{"formula": "gaseous InMe2(CH2tBu)", "case": "name: dimethyl(neopentyl)indium", "xc": "G0W0@ωB97X-D3(BJ)//ωB97X-D3(BJ)", "remark": "not checked against measurements", "vertical ionization energy from occupied level 2 (counted from the HOMO, degenerate levels as one) [eV]": 9.1, "vertical ionization energy from occupied level 3 (counted from the HOMO, degenerate levels as one) [eV]": 11.4, "vertical ionization energy from occupied level 4 (counted from the HOMO, degenerate levels as one) [eV]": 11.8, "vertical ionization energy from occupied level 5 (counted from the HOMO, degenerate levels as one) [eV]": 12.7, "vertical ionization energy from occupied level 6 (counted from the HOMO, degenerate levels as one) [eV]": 12.9, "vertical ionization energy from occupied level 7 (counted from the HOMO, degenerate levels as one) [eV]": 13.5}
{"formula": "gaseous ZnMe(O2CH)", "case": "name: (formato)(methyl)zinc", "xc": "G0W0@ωB97X-D3(BJ)//ωB97X-D3(BJ)", "remark": "not checked against measurements", "vertical ionization energy from occupied level 2 (counted from the HOMO, degenerate levels as one) [eV]": 11.3, "vertical ionization energy from occupied level 3 (counted from the HOMO, degenerate levels as one) [eV]": 11.6, "vertical ionization energy from occupied level 4 (counted from the HOMO, degenerate levels as one) [eV]": 12.9, "vertical ionization energy from occupied level 5 (counted from the HOMO, degenerate levels as one) [eV]": 13.9, "vertical ionization energy from occupied level 6 (counted from the HOMO, degenerate levels as one) [eV]": 15.3, "vertical ionization energy from occupied level 7 (counted from the HOMO, degenerate levels as one) [eV]": 15.8}
{"formula": "gaseous Al(NEt2)3", "case": "name: tris(diethylamido)aluminium", "xc": "G0W0@ωB97X-D3(BJ)//ωB97X-D3(BJ)", "remark": "not checked against measurements", "vertical ionization energy from occupied level 2 (counted from the HOMO, degenerate levels as one) [eV]": 8.3, "vertical ionization energy from occupied level 3 (counted from the HOMO, degenerate levels as one) [eV]": 11.0, "vertical ionization energy from occupied level 4 (counted from the HOMO, degenerate levels as one) [eV]": 11.8, "vertical ionization energy from occupied level 5 (counted from the HOMO, degenerate levels as one) [eV]": 12.2, "vertical ionization energy from occupied level 6 (counted from the HOMO, degenerate levels as one) [eV]": 12.5, "vertical ionization energy from occupied level 7 (counted from the HOMO, degenerate levels as one) [eV]": 12.9}
{"formula": "gaseous GaCl2(OSiMe3)", "case": "name: dichloro(trimethylsiloxo)gallium", "xc": "G0W0@ωB97X-D3(BJ)//ωB97X-D3(BJ)", "remark": "not checked against measurements", "vertical ionization energy from occupied level 2 (counted from the HOMO, degenerate levels as one) [eV]": 12.1, "vertical ionization energy from occupied level 3 (counted from the HOMO, degenerate levels as one) [eV]": 12.3, "vertical ionization energy from occupied level 4 (counted from the HOMO, degenerate levels as one) [eV]": 12.4, "vertical ionization energy from occupied level 5 (counted from the HOMO, degenerate levels as one) [eV]": 12.9, "vertical ionization energy from occupied level 6 (counted from the HOMO, degenerate levels as one) [eV]": 13.5, "vertical ionization energy from occupied level 7 (counted from the HOMO, degenerate levels as one) [eV]": 13.6}
{"formula": "gaseous AlMe2(NH2)", "case": "name: amidodimethylaluminium", "xc": "G0W0@ωB97X-D3(BJ)//ωB97X-D3(BJ)", "remark": "not checked against measurements", "vertical ionization energy from occupied level 2 (counted from the HOMO, degenerate levels as one) [eV]": 10.1, "vertical ionization energy from occupied level 3 (counted from the HOMO, degenerate levels as one) [eV]": 11.5, "vertical ionization energy from occupied level 4 (counted from the HOMO, degenerate levels as one) [eV]": 13.7, "vertical ionization energy from occupied level 5 (counted from the HOMO, degenerate levels as one) [eV]": 13.9, "vertical ionization energy from occupied level 6 (counted from the HOMO, degenerate levels as one) [eV]": 14.7, "vertical ionization energy from occupied level 7 (counted from the HOMO, degenerate levels as one) [eV]": 16.2}
{"formula": "gaseous InMe3(NCMe)", "case": "name: (acetonitrile)trimethylindium", "xc": "G0W0@ωB97X-D3(BJ)//ωB97X-D3(BJ)", "remark": "not checked against measurements", "vertical ionization energy from occupied level 2 (counted from the HOMO, degenerate levels as one) [eV]": 11.4, "vertical ionization energy from occupied level 3 (counted from the HOMO, degenerate levels as one) [eV]": 12.9, "vertical ionization energy from occupied level 4 (counted from the HOMO, degenerate levels as one) [eV]": 13.6, "vertical ionization energy from occupied level 5 (counted from the HOMO, degenerate levels as one) [eV]": 15.3, "vertical ionization energy from occupied level 6 (counted from the HOMO, degenerate levels as one) [eV]": 17.0, "vertical ionization energy from occupied level 7 (counted from the HOMO, degenerate levels as one) [eV]": 18.3}
{"formula": "gaseous MgHCl", "case": "name: chlorohydridomagnesium", "xc": "G0W0@ωB97X-D3(BJ)//ωB97X-D3(BJ)", "remark": "not checked against measurements", "vertical ionization energy from occupied level 2 (counted from the HOMO, degenerate levels as one) [eV]": 11.5, "vertical ionization energy from occupied level 3 (counted from the HOMO, degenerate levels as one) [eV]": 12.8, "vertical ionization energy from occupied level 4 (counted from the HOMO, degenerate levels as one) [eV]": 24.0}
{"formula": "gaseous InMeF2", "case": "name: difluoro(methyl)indium", "xc": "G0W0@ωB97X-D3(BJ)//ωB97X-D3(BJ)", "remark": "not checked against measurements", "vertical ionization energy from occupied level 2 (counted from the HOMO, degenerate levels as one) [eV]": 13.3, "vertical ionization energy from occupied level 3 (counted from the HOMO, degenerate levels as one) [eV]": 13.7, "vertical ionization energy from occupied level 4 (counted from the HOMO, degenerate levels as one) [eV]": 15.3, "vertical ionization energy from occupied level 5 (counted from the HOMO, degenerate levels as one) [eV]": 15.5, "vertical ionization energy from occupied level 6 (counted from the HOMO, degenerate levels as one) [eV]": 23.1, "vertical ionization energy from occupied level 7 (counted from the HOMO, degenerate levels as one) [eV]": 25.6}
{"formula": "gaseous Sn(allyl)Cl3", "case": "name: (allyl)trichlorotin", "xc": "G0W0@ωB97X-D3(BJ)//ωB97X-D3(BJ)", "remark": "not checked against measurements", "vertical ionization energy from occupied level 2 (counted from the HOMO, degenerate levels as one) [eV]": 11.9, "vertical ionization energy from occupied level 3 (counted from the HOMO, degenerate levels as one) [eV]": 12.2, "vertical ionization energy from occupied level 4 (counted from the HOMO, degenerate levels as one) [eV]": 13.3, "vertical ionization energy from occupied level 5 (counted from the HOMO, degenerate levels as one) [eV]": 13.5, "vertical ionization energy from occupied level 6 (counted from the HOMO, degenerate levels as one) [eV]": 13.6, "vertical ionization energy from occupied level 7 (counted from the HOMO, degenerate levels as one) [eV]": 14.5}
{"formula": "gaseous InH3(NCMe)", "case": "name: (acetonitrile)trihydridoindium", "xc": "G0W0@ωB97X-D3(BJ)//ωB97X-D3(BJ)", "remark": "not checked against measurements", "vertical ionization energy from occupied level 2 (counted from the HOMO, degenerate levels as one) [eV]": 12.6, "vertical ionization energy from occupied level 3 (counted from the HOMO, degenerate levels as one) [eV]": 13.8, "vertical ionization energy from occupied level 4 (counted from the HOMO, degenerate levels as one) [eV]": 15.9, "vertical ionization energy from occupied level 5 (counted from the HOMO, degenerate levels as one) [eV]": 17.2, "vertical ionization energy from occupied level 6 (counted from the HOMO, degenerate levels as one) [eV]": 18.5, "vertical ionization energy from occupied level 7 (counted from the HOMO, degenerate levels as one) [eV]": 23.3}
{"formula": "gaseous GaH2(NHMe)", "case": "name: dihydrido(methylamido)gallium", "xc": "G0W0@ωB97X-D3(BJ)//ωB97X-D3(BJ)", "remark": "not checked against measurements", "vertical ionization energy from occupied level 2 (counted from the HOMO, degenerate levels as one) [eV]": 11.2, "vertical ionization energy from occupied level 3 (counted from the HOMO, degenerate levels as one) [eV]": 11.8, "vertical ionization energy from occupied level 4 (counted from the HOMO, degenerate levels as one) [eV]": 13.9, "vertical ionization energy from occupied level 5 (counted from the HOMO, degenerate levels as one) [eV]": 14.8, "vertical ionization energy from occupied level 6 (counted from the HOMO, degenerate levels as one) [eV]": 15.2, "vertical ionization energy from occupied level 7 (counted from the HOMO, degenerate levels as one) [eV]": 16.5}
{"formula": "gaseous SnCl3(NC4H8)", "case": "name: trichloro(pyrrolidino)tin", "xc": "G0W0@ωB97X-D3(BJ)//ωB97X-D3(BJ)", "remark": "not checked against measurements", "vertical ionization energy from occupied level 2 (counted from the HOMO, degenerate levels as one) [eV]": 11.8, "vertical ionization energy from occupied level 3 (counted from the HOMO, degenerate levels as one) [eV]": 12.0, "vertical ionization energy from occupied level 4 (counted from the HOMO, degenerate levels as one) [eV]": 12.1, "vertical ionization energy from occupied level 5 (counted from the HOMO, degenerate levels as one) [eV]": 12.3, "vertical ionization energy from occupied level 6 (counted from the HOMO, degenerate levels as one) [eV]": 12.6, "vertical ionization energy from occupied level 7 (counted from the HOMO, degenerate levels as one) [eV]": 13.1}